HfSiO4 (space group Cmmm), (010) surface, 9.8 Å film by HSE06@PBE -> electron affinity (EA) 5.0 eV
CuTiO₂(112̄0) surface (space group No. 166), 7.3 Å slab by GGA-PBEsol -> calculated band gap 0.0 eV
BP (space group No. 119), Ge substitutional on B, +1.5% biaxial strain in the (001) plane, 1/16 doping by r²SCAN -> substitution energy 2.9 eV
WTa (space group No. 40) by r²SCAN -> mean atomic volume 17 Å³/atom
wurtzite ZnTe(101̄0) surface, 7.4 Å slab by PBE+D3(BJ) (remark: doubtful: it includes the strain energy of another functional's geometry) -> surface energy per unit area 0.4 J m-2; vs experimental value: ZnTe (F-43m): surface energy = 0.56 J/m² ((110) face, fracture energy, fracture experiments)
CdSiSeTe₂ (space group No. 160), freestanding sheet, 2-layer by rev-vdW-DF2 (remark: doubtful) -> work function Φ 4.8 eV
ordered W₀.₅Mo₀.₅Se₁.₅Te₀.₅ (space group No. 31) by PET-OMat-S+D3(BJ) (machine-learned potential) -> ΔHf -0.5 eV per atom
ordered AlSeCl₀.₅Br₀.₅ (space group No. 25), Te substitutional on Br, biaxially strained by -1.2% in the ordered crystal's own (001) plane, 1 out of 4 by PBE+D4 (remark: doubtful: the moment doesn't fit the electron count, so bands are partly filled on this k-mesh) -> total spin magnetic moment of the cell 0.777 Bohr magnetons, largest single-site spin moment (m_max) 0.296 Bohr magnetons
Ga₅AlP₆ (space group No. 156) by r²SCAN -> calculated max. energy gap near EF 1.873 eV, calculated energy gap between occupied and unoccupied states 1.873 eV
LiZn₃(0001) surface (space group No. 194), 6.6 Å slab by r²SCAN -> density of states within about 0.2 eV of the Fermi energy 0.361 states/eV per atom
Ti₂Ag(110) surface (space group No. 139), 10.4 Å slab by GGA-PBE -> calculated band gap 0.0 eV
ordered Mg₀.₅Zn₀.₅Al₂S₄ (space group No. 216) by LDA -> electron effective mass m* 0.39 m_0
Pd2TeSe (space group P-6m2) by GGA-PBEsol -> mean atomic volume 19 Å³/atom
D019 YAl₃, neutral Al-on-Y antisite, supercell of 24 atoms by GGA-PBE -> density of states within about 0.4 eV of the Fermi energy 0.350 states/eV per atom
SnPtS2Se2 (space group P2/m), sheet, 1 layer by rev-vdW-DF2 -> electron affinity (EA) 4.9 eV
Pb3CSe (space group P3m1), sheet, 1 layer by GGA-PBE (remark: doubtful) -> work function Φ 3.3 eV
Si₂GeO₆ (space group No. 5), neutral O vacancy (site 3 of 3), supercell of 54 atoms by GGA-PBEsol -> calculated max. energy gap near EF 4.128 eV, calculated energy gap between occupied and unoccupied states 4.128 eV
Zr3Ti2VC6 (space group C2/m), (010) surface, 14.3 Å film by GGA-PBE -> surface energy per unit area 3.1 J m-2
HfTi₂Ta₃N₆ (space group No. 25) by GGA-PBE -> density of states within about 0.4 eV of the Fermi energy 0.419 states/eV per atom
InGaSe2 (space group R3m), sheet, 1 layer by PBE+D3 (remark: doubtful: it includes the strain energy of another functional's geometry) -> ΔHf -0.5 eV per atom
beta-Si₃N₄(0001) surface, 4.4 Å slab by optB88-vdW -> electron affinity (EA) 4.8 eV; vs experimental value: Si3N4 (amorphous): electron affinity = 2.1 eV
2H-Ag by WC -> density of states within about 0.2 eV of the Fermi energy 0.296 states/eV per atom
Ag₃O₄(010) surface (space group No. 14), 13.8 Å slab by GGA-PBEsol -> density of states within about 0.2 eV of the Fermi energy 0.579 states/eV per atom
NbP(100) surface (space group No. 109), 8.4 Å slab by optB88-vdW (remark: doubtful: it includes the strain energy of another functional's geometry) -> surface energy per unit area 2.8 J m-2
CuGaSSe(010) surface (space group No. 9), 3.8 Å slab by SevenNet-l3i5 (machine-learned potential) -> surface energy per unit area 0.3 J m-2
BiAsN₂F₂ (space group No. 15), freestanding sheet, 1-layer slab by MACE-MPA-0+D3(BJ) (machine-learned potential) -> cleavage energy Ecl 0.4 J m-2
TiWNi₂(110) surface (space group No. 123), 5.6 Å slab by r²SCAN+rVV10 -> calculated band gap 0.0 eV
HfZrTi2N4 (space group Pmm2) by GGA-PBE -> density of states within about 0.4 eV of the Fermi energy 0.284 states/eV per atom
zinc-blende AlAs (space group F-43m), Ge substituting for As, 1 in 27 by r²SCAN (remark: doubtful) -> total spin magnetic moment of the cell 0.249 Bohr magnetons, largest single-site spin moment (m_max) 0.045 Bohr magnetons
corundum-type In2O3 (space group R-3c), (0001) surface, 7.4 Å film by GGA-PBE -> electron affinity (EA) 5.1 eV; vs experimental value: In2O3 (Ia-3): electron affinity = 4.5 eV
BiPO₄(001) surface (space group No. 63), 10.8 Å slab by GGA-PBEsol -> surface energy per unit area 0.4 J m-2
Sc₃InGa₂N₆ (space group No. 8), neutral Sc vacancy (site 2 of 3), supercell of 24 atoms by HSE06 -> calculated max. energy gap near EF 1.325 eV, calculated energy gap between occupied and unoccupied states 0.000 eV, total spin magnetic moment of the cell 2.998 Bohr magnetons, largest single-site spin moment (m_max) 0.491 Bohr magnetons